formula	symmetry	system	theory	remark	result
beta-Ga2O3	-	substitutional Be impurity at the Ga site neighboring a substitutional C impurity at the O site (Be_Ga–C_O)	r2SCAN	-	association energy for (Be_Ga–C_O)⁺³ from Be_Ga⁻¹ + C_O⁺⁴ (energy released on pairing) 2.35 eV; association energy for (Be_Ga–C_O)⁻¹ from Be_Ga⁻¹ + C_O⁰ (energy released on pairing) -0.74 eV; association energy for (Be_Ga–C_O)⁻² from Be_Ga⁻¹ + C_O⁻¹ (energy released on pairing) -1.24 eV
α-quartz SiO2	-	substitutional As impurity at the Si site neighboring a substitutional C impurity at the O site (As_Si–C_O)	r2SCAN	As_Si–C_O can rearrange into a lower defect; the host may rearrange around As_Si–C_O(+2)	association energy for (As_Si–C_O)⁺² from As_Si⁺¹ + C_O⁺¹ (energy released on pairing) 1.39 eV
ZnGaInO4	P2/m	substitutional Mg impurity at the Zn site neighboring an In vacancy (Mg_Zn–V_In), alloy with ordered site occupancy	PBE0	Mg_Zn–v_In(-3) can rearrange into a lower defect; Mg_Zn–v_In can rearrange into a lower defect	association energy for (Mg_Zn–V_In)⁻³ from Mg_Zn⁰ + V_In⁻³ (energy released on pairing) -0.04 eV
cubic Y2O3	-	substitutional Zr impurity at the Y site neighboring an Y vacancy (Zr_Y–V_Y)	r2SCAN	the host may rearrange around Zr_Y–v_Y(+2); the host may rearrange around v_Y(+1)	association energy for (Zr_Y–V_Y)⁺² from Zr_Y⁺¹ + V_Y⁺¹ (energy released on pairing) 0.05 eV